Calculated properties

CrZn (Pm$\bar{3}$m, #221) | GGA-PBEsol | volume: 13.4 Å³/atom
NiAlGe (F-43m) | r²SCAN | elastic constant C44: 71.33 GPa | Poisson's ratio (Hill average): 0.303 | longitudinal speed of sound in a polycrystal: 6.003 km/s | transverse speed of sound in a polycrystal: 3.189 km/s | elastic Debye temperature: 434.8 K